Computed values

## In1 Ni4 in Immm, lattice fixed to that of PtNi4
BEEF-vdW results
net magnetic moment μ: 0.20 Bohr magnetons per atom

## Mn2MoN in R-3m
N12 results
remark: not the ground state
net magnetic moment μ: 0.66 Bohr magnetons per atom

## VSn3S3Se5 in Pm
TASK results
net magnetic moment μ: 0.08 Bohr magnetons per atom

## Cr5 Ir1 in P4/mmm, at 8 GPa
GGA-PBEsol results
remark: doubtful
net magnetic moment μ: 0.05 Bohr magnetons per atom